DFT results

## Ba2Sn3Ge [No. 25], 119Sn Mössbauer resonance
r2SCAN meta-GGA results
average isomer shift relative to CaSnO3 or SnO2: 2.26 mm/s

## Y2Se2S [No. 63]
r2SCAN meta-GGA results
elastic tensor component C44: 28.3 GPa
elastic tensor component C55: 22.5 GPa
elastic tensor component C66: 50.7 GPa

## Ca3Y5S8 [R-3m]
r2SCAN meta-GGA results
remark: metallic, and in good metals electrons carry most of the heat
ratio of bulk to shear moduli (K/G): 1.54
longitudinal wave velocity: 6.31 km s⁻¹
shear-wave speed cs: 3.72 km s⁻¹
Debye sound velocity vD: 4.12 km s⁻¹
Debye characteristic temperature: 440 K
κL,min: 0.98 W/(m K)

## ScCmO4 [No. 123]
r2SCAN meta-GGA results
E_form (SOC): -3.007 eV/atom
DOS at EF with SOC: 0.33 per eV per atom

## Ca4Au9Al13 [No. 187]
r2SCAN meta-GGA results
reflectivity at 450 nm: 48 %
reflectivity at 550 nm: 54 %
reflectivity at 633 nm: 70 %
reflectivity at 650 nm: 71 %

## Na6CrCl8 [No. 139]
r2SCAN+U results
m(Cr): 3.50 Bohr magnetons

## Ni5PtAl2 [No. 55]
r2SCAN meta-GGA results
3d-projected local density of states at the Fermi level per eV per nickel atom: 0.56
5d-projected local density of states at the Fermi level per eV per platinum atom: 0.24
3p-projected local density of states at the Fermi level per eV per aluminum atom: 0.13

## Ba2MgAg3Sb4 [No. 115]
r2SCAN+rVV10 results
CIELAB lightness L*: 70
colour parameter a*: -2
CIELAB b*: -5
C*ab: 6

## CaMgZn11 [No. 12]
r2SCAN meta-GGA results
reflectivity at 450 nm: 75 %
reflectivity at 550 nm: 77 %
reflectivity at 633 nm: 76 %
reflectivity at 650 nm: 76 %

## Fe4PdPt15 [No. 123]
r2SCAN meta-GGA results
enthalpy of formation: -0.25 eV/atom

## Ti4CoBi2 [No. 140]
r2SCAN meta-GGA results
enthalpy of formation: -0.33 eV/atom

## YBiO2F2 [No. 115]
r2SCAN meta-GGA results
energy separation between the two highest valence bands: 1.82 eV

## Pt3Zn3Ga [No. 166]
r2SCAN meta-GGA results
g(EF): 0.26 per eV per atom

## Zr5CoPt2 [Pbam]
r2SCAN meta-GGA results
DOS at EF with SOC: 0.81 per eV per atom
E_coh (SOC): 6.00 eV/atom

## ZrNiIr [No. 194]
r2SCAN meta-GGA results
imaginary dielectric function ε2 (interband only) at 3 eV: 18
imaginary dielectric function ε2 (interband only) at 5 eV: 12

## Zr6CoAs2 [P-62m]
r2SCAN meta-GGA results
elastic tensor component C11: 221 GPa
elastic tensor component C12: 83.1 GPa
elastic tensor component C13: 93.2 GPa
elastic tensor component C33: 197 GPa
elastic tensor component C44: 83.7 GPa

## C8H10K2N2Zn [No. 15]
r2SCAN+rVV10 results
number of electrons in occupied 3p states per K atom: 6.0
band center ε_3p − E_VBM of occupied K states: -11.37 eV
number of electrons in occupied 3d states per Zn atom: 9.9
band center ε_3d − E_VBM of occupied Zn states: -4.56 eV
number of electrons in occupied 2p states per C atom: 3.1
band center ε_2p − E_VBM of occupied C states: -1.92 eV

## Mg4InBi [No. 123]
r2SCAN meta-GGA results
number of electrons in occupied 6p states per Bi atom: 4.9
mean energy of the filled bismuth 6p states measured from the Fermi level: -3.08 eV

## Ni2PtCu5 [No. 139]
r2SCAN meta-GGA results
fractional change in magnetic moment per fractional change in volume: 2.79
bulk modulus under hydrostatic loading: 191 GPa

## FeRh4Ge2 [R-3m]
r2SCAN meta-GGA results
principal EFG component Vzz at the Fe site: 0.03 ×10²¹ V/m²
principal EFG component Vzz at the Ge site: 0.96 ×10²¹ V/m²
ηQ(Ge): 0.00
Ge NQCC (absolute value): 4.54 MHz
maximum germanium nuclear quadrupole resonance (NQR) frequency: 0.757 MHz

## V9O21(PO4) [No. 82]
HSE06 hybrid DFT results
computed Eg: 1.87 eV

## VMnNi4 [No. 12]
r2SCAN meta-GGA results
avg. Bader charge (V): 1.04 e
avg. Bader charge (Mn): 0.50 e
avg. Bader charge (Ni): -0.38 e

## Sr2VN3 [No. 64]
r2SCAN meta-GGA results
principal EFG component Vzz at the V site: 3.35 ×10²¹ V/m²
ηQ(V): 0.47
V NQCC (absolute value): 4.21 MHz
maximum vanadium nuclear quadrupole resonance (NQR) frequency: 0.881 MHz

## Hf2MnGe2 [C2/m]
r2SCAN meta-GGA results
magnitude of the spin contribution to the manganese magnetic moment in the presence of SOC: 3.00 Bohr magnetons